- ordered Ge$_{0.25}$Si$_{0.75}$O$_{2}$ [No. 71]: DFT-LDA formation energy -2.8 eV atom⁻¹
- In2SiGeO7 [Cm]: GGA-PBE formation energy -1.9 eV atom⁻¹
- AlInSeTe [No. 6]: PET-OMat-S+D3(BJ) (machine-learned potential) formation energy -0.4 eV atom⁻¹
- MnPtSb [P42/mmc]: GGA-PBEsol formation energy -0.1 eV atom⁻¹
- PbNCSCl [P21/m]: rev-vdW-DF2 formation energy -0.4 eV atom⁻¹
- In2AlGaP2As2 [#42]: PET-MAD-S 1.6+D3(BJ) (machine-learned potential) formation energy -0.4 eV atom⁻¹
- CdBa$_{2}$As$_{2}$ [No. 36]: PBE+D3 (remark: doubtful: it includes the strain energy of another functional's geometry) formation energy -0.9 eV atom⁻¹
- Mn$_{2}$CaPAs [No. 156]: DFT-LDA formation energy -0.6 eV atom⁻¹
- MnCdTe$_{2}$ [No. 164]: PET-OMat-S (machine-learned potential) formation energy -0.2 eV atom⁻¹
- W3MoSe4Te3S [Pm]: PBE+D3(BJ) formation energy -0.4 eV atom⁻¹
- Y2AgAuTi4O12 [Pm]: MACE-MPA-0 (machine-learned potential) formation energy -2.8 eV atom⁻¹
- Hf3ZrN4 [Pmmm]: MACE-MPA-0 (machine-learned potential) formation energy -1.8 eV atom⁻¹